Simulation summary

Crystal	Symmetry	Case	Method	Remark	Result
Si-terminated MnP-type PtSi(001) with a flat, clean surface	-	cut with its top layer 0.98 Å above the next (Si) layer, primitive surface cell	r2SCAN meta-GGA	not checked against measurements	interband reflection probability of electrons 0.11
Ru	P63/mmc	Si substituting for Ru at the basal ⟨a⟩ edge dislocation, Burgers vector 1/3⟨11-20⟩, line along ⟨1-100⟩, glide plane (0001), one defect per 9.3 Å of line	DFT (PBEsol)	the same calculation in r2SCAN missed its lab check in other metals	dislocation binding energy E_b (E_b > 0 means attraction) 1.25 eV
CH3CHCH2N(CH3)CH3 adsorbed on the Al-terminated θ-CuAl2(001) surface	-	-	rev-vdW-DF2	-	q_Bader(ads) -0.83 e; adsorbate-induced work function change, one adsorbate per 1.46 nm² -0.64 eV; highest harmonic vibrational frequency of the adsorbate 3034 cm^-1
gaseous Cu(acac)(PF3)	-	name: (acetylacetonato)(trifluorophosphine)copper	PBE0-D3(BJ)//ωB97X-D3(BJ)	not checked against measurements	vertical ionization potential 8.29 eV; adiabatic IP 7.88 eV; adiabatic electron affinity E_ea 0.38 eV; VDE (anion) 3.05 eV
bare TiN(100) surface versus an amorphous SiO2 surface with 4.1 OH per nm²	-	initial uptake of bis(tert-butylimido)bis(dimethylamido)molybdenum with no inhibitor, precursor at 10 Pa	transition-state theory on optB88-vdW//r²SCAN+rVV10 (no better than guessing on published processes)	r2SCAN+rVV10 missed its lab check on sticking probabilities; first steps on ideal surfaces, not a film's selectivity; one patch of a glass that a learned potential made; the slab has a lower form; this approach missed its lab check on selectivity; uptake on SiO2 may be too high; uptake on TiN(100) may be too high	log₁₀ of the uptake selectivity ratio, TiN(100) over SiO2, at 150 °C 0.0; log₁₀ of the uptake selectivity ratio, TiN(100) over SiO2, at 250 °C 0.0; log₁₀ of the uptake selectivity ratio, TiN(100) over SiO2, at 350 °C 0.0
α-quartz SiO2	P3221	B on Si's site next to Ge on Si's site, charge 0, spin 1/2, about C1 symmetry, nucleus: Si with 4 O at 1.61 to 1.62 Å, 4.35 Å from the atom with the most spin	DD-PBE0 on HSE06 geometries	the isotropic part lacks core polarization	A_iso(²⁹Si) 1.24 MHz; b(²⁹Si) (A∥ = a + 2b) -0.15 MHz
monoclinic (P21/c) ZrO2 with Er on 6.25% of the cation sites and compensating vacancies on 1.56% of the O sites	-	clamped to the polar phase's (001) plane at +2% biaxial strain, in its own lowest orientation, one quasi-random Zr30Er2O63 cell	r²SCAN+rVV10	-	V per cation 35.60 Å³; in-plane film stress, averaged over the two in-plane directions (tensile > 0) 0.1 GPa
Ru at the coincidence interface of Cu(111) with Si-terminated 3C-SiC(111)	-	one solute atom per 0.72 nm², matched at 13:9 surface cells, rotated by 13.9°, SiC strained by -1.4% and -1.4%	r2SCAN meta-GGA	not checked against measurements; an idealized interface, with no sites tried inside the SiC; the conductor would break within itself first	free-surface segregation energy of a substitutional solute in copper, segregated to the Cu fracture surface (negative if bound) 0.13 eV